## am-InGaZnO4, O atom (bonded to 2 Ga and 1 Zn at 1.82 to 1.92 Å), defect-free, quenched sample 8
LAK on r²SCAN geometries results
remark: such values missed their lab check; a learned potential made the glass
oxygen-17 quadrupolar coupling C_Q: 4.52 MHz